aluminum substituting for titanium at the 180-degree domain wall on (100) in tetragonal BaTiO3, with a and b clamped to SrTiO3, charge -1, defect at (0.5, 0.5, 0.5) of the non-polar parent's cell, one defect per 65 Å² of wall, wall moving held flat / HSE06 on r²SCAN+rVV10 geometries (remark: not checked against measurements; may not be converged with the cell's length) / pristine-wall migration barrier for the same area of wall 0.413 eV
Ru(0001) (clean surface), reaction Ru(EtCp)2 → C14H17Ru* + H* (by C-H scission; Ru(EtCp)2 = bis(ethylcyclopentadienyl)ruthenium) at a full inhibitor layer of hexamethyldisilazane (bound by SiMe3(NHSiMe3) → Si2C6H18N* + ½ H2; 1.9 per nm²), 1.57 nm² cell / r²SCAN+rVV10 / Bader charge on the reacting C atom in the transition state -0.16 e / Bader charge on the reacting H atom in the transition state -0.06 e
aqueous C6H22N4⁴⁺, singlet, protonated at amine N ×4; ligand, in any protonation state: triethylenetetramine / ωB97M-V/SMD//B3LYP-D4 with 12 explicit outer waters / average total charge on the outer waters (IAO analysis) 0.55 e
TiN(111) with a full layer of F in place of the next N layer, with adsorbed TiCl4, coverage 1.08 per nm², intact / rev-vdW-DF2 (remark: not checked against measurements; an idealized termination) / binding energy to the surface (negative if bound) -0.33 eV
amorphous In-Ga-Zn oxide (In:Ga:Zn = 5:1:6), H atom (neighbours Zn at 1.69 Å (which has 3 O), In at 1.95 Å (4 O); nearest O at 2.52 and 2.68 Å) at an O vacancy holding one H (charge +1; as H on metal; the missing O was bonded to 2 In and 2 Zn; nearest metals Zn at 2.2 Å, In at 2.2 Å, Zn at 2.6 Å, Zn at 2.6 Å and In at 2.7 Å) / DFT (r2SCAN) (remark: such values missed their lab check, which had only other elements; a learned potential made the glass) / C_Q(²H) 0.040 MHz / quadrupolar asymmetry parameter ηQ 0.74
AlRh [Pm-3m], Ge substituting for Al at the (110) antiphase boundary, with a shift of 1/2[1-11], after sliding sideways from the ideal structure / PBEsol on r²SCAN geometries (remark: not checked against measurements) / E_seg at the site nearest the fault plane, negative for binding -0.893 eV
electron-attachment-induced cleavage of vapor-phase GeF3Br into neutral GeF3 and the atomic bromine anion / PBE0-D3(BJ)//ωB97X-D3(BJ) (remark: not checked against measurements) / thermodynamic threshold (T = 0 K) 0.10 eV
amorphous In-Ga-O with In:Ga = 2:1, O atom (bonded to 2 In and 1 Ga; 2.83 Å from the defect) at an O vacancy (charge +2; the missing O was bonded to 3 In and 1 Ga; nearest metals Ga at 2.1 Å, In at 2.4 Å, In at 2.6 Å, Ga at 3.2 Å and In at 3.3 Å) / DFT (r2SCAN) (remark: not checked against measurements; a learned potential made the glass; without the cell's charged background, about 0.2 eV higher per unit of positive charge; with the core hole its sign may differ) / O 1s binding energy shift in the initial-state approximation, relative to the O mean in the pristine film 0.05 eV / initial-state contribution to the O 1s binding energy shift, referenced to the same atom with no defect present 0.21 eV